Computed values

Formula; Functional; Remark; Calculated gap with tail states [eV]
amorphous silicon yttrium aluminum titanium oxynitride (Y/(Si+Y+Al+Ti) = 0.13, Al/(Si+Y+Al+Ti) = 0.09, Ti/(Si+Y+Al+Ti) = 0.07, N/(N+O) = 0.05); HSE; a learned potential made the glass; 4.416
a-Si0.55Mg0.25Ta0.11Ti0.09O1.81; HSE; a learned potential made the glass; 4.830
amorphous silicon tantalum oxynitride (Ta/(Si+Ta) = 0.31, N/(N+O) = 0.29); HSE; a learned potential made the glass; 3.518
amorphous silicon tantalum oxynitride (Ta/(Si+Ta) = 0.14, N/(N+O) = 0.22); HSE; a learned potential made the glass; 3.585
a-Si0.72Al0.28O1.86; HSE; a learned potential made the glass; 6.023
amorphous Si58Y42 oxide; HSE; a learned potential made the glass; 5.804
a-Si0.56Mg0.25Al0.1La0.09O1.66; HSE; a learned potential made the glass; 5.458
a-Si0.65Al0.35O1.82; HSE; a learned potential made the glass; 5.961
amorphous silicon lanthanum oxynitride (La/(Si+La) = 0.34, N/(N+O) = 0.06); HSE; a learned potential made the glass; 5.025
amorphous Sr49Si35La10Y6 oxynitride with 28% N; HSE; a learned potential made the glass; 3.312
amorphous aluminum silicon oxynitride (Si/(Al+Si) = 0.35, N/(N+O) = 0.12); r²SCAN; a learned potential made the glass; 3.683
a-Si0.49Sr0.42Al0.09O1.54; HSE; a learned potential made the glass; 5.194